DFT results

| compound | system | functional | remark | result |
|---|---|---|---|---|
| extra O atom at an interstitial site near the amorphous Al₂O₃/amorphous In₃GaZn₂O₈ interface | 2.3 Å into a-Al₂O₃ from interface 1, q = +2: 2 O neighbours, q = -2: 1 Al + 1 In + 1 Zn neighbours | r2SCAN | one site in one model; a metastable level in HSE06; the glass itself may hold the carrier; the defect moves or rebonds away from this site; its depth differs with its charge; the same calculation in HSE06 missed its lab check | transition level above valence band of amorphous In3GaZn2O8 (0/-1) 0.81 eV |
| extra O atom at an interstitial site near the amorphous HfO₂/amorphous In₃GaZn₂O₈ interface | 0.8 Å from interface 2 in the amorphous HfO₂ layer, with 3 Hf and 1 Zn nearest neighbors at charge 0 versus 3 Hf and 1 Zn at charge -2 | HSE06 | one site in one model; a metastable level; this method missed its lab check | transition level above valence band of amorphous In3GaZn2O8 (0/-1) 2.25 eV; transition level below conduction band of amorphous In3GaZn2O8 (0/-1) 0.01 eV; transition level above valence band of amorphous HfO2 (0/-1) 2.21 eV; transition level below conduction band of amorphous HfO2 (0/-1) 3.35 eV; transition level above valence band of amorphous In3GaZn2O8 (-1/-2) 1.60 eV; transition level below conduction band of amorphous In3GaZn2O8 (-1/-2) 0.67 eV |